indium gallium oxide (amorphous, 1 In per 1 Ga), In atom (with a share of the trapped electrons; neighbours O at 2.08, 2.10, 2.15 and 2.20 Å; nearest metal In at 2.77 Å; 2.77 Å from the defect) at interstitial H (charge -1; as a hydroxyl; nearest metals Ga at 2.5 Å, In at 2.5 Å, In at 2.7 Å, In at 2.7 Å and In at 2.8 Å)
functional: r²SCAN
remark: a learned potential made the glass; it may ionize in a larger cell; metals trap two of the electrons, and in HSE06 such forms are almost never as stable as charge +1; includes a lasting rearrangement of the glass
n<sub>s</sub>(defect) − n<sub>s</sub>(no defect) within the same atom's sphere: 0.09

amorphous In-Ga-Zn-O (In:Ga:Zn = 2:1:1), In atom (with a share of the trapped electrons; neighbours O at 2.12, 2.12, 2.22 and 2.51 Å; nearest metal In at 2.89 Å; 4.39 Å from the defect) at interstitial H (charge -1; as a hydroxyl; nearest metals Zn at 2.6 Å, In at 2.7 Å, In at 3.0 Å, In at 3.1 Å and In at 3.1 Å)
functional: r²SCAN
remark: a learned potential made the glass; metals trap two of the electrons, and in HSE06 such forms are almost never as stable as charge +1; includes a lasting rearrangement of the glass
n<sub>s</sub>(defect) − n<sub>s</sub>(no defect) within the same atom's sphere: 0.14